DFT results

r2SCAN+rVV10 predicts that Nb3S4 [P-1] has a bulk modulus of 115 GPa.
r2SCAN gives Al2 Mn2 Si1 [#129] a density of 4.62 g/cm³, an energy above competing phases of 44 meV/atom, a cohesive energy of 3.94 eV/atom and a states at Fermi level of 0.39 per eV per atom.